First-principles data

Formula	Symmetry	System	Functional	Remark	Surface energy [J/m²]
YSc2PtGa3Ge2	Amm2, No. 38	(010) slab, film 17.8 angstroms in thickness	r2SCAN meta-GGA	-	0.90
AcLaS4	Cm, No. 8	(010) slab, film 7.7 angstroms in thickness	PET-OMat-S (machine-learned potential)	-	0.54
Sr3Zn2Sn4	C2/m, No. 12	(110) slab, film 8.7 angstroms in thickness	r2SCAN+D3(BJ)-ATM	-	0.73
AuSnSb2	Cmmm, No. 65	(100) slab, film 5.9 angstroms in thickness	vdW-DF3-opt2	doubtful: it includes the strain energy of another functional's geometry	0.44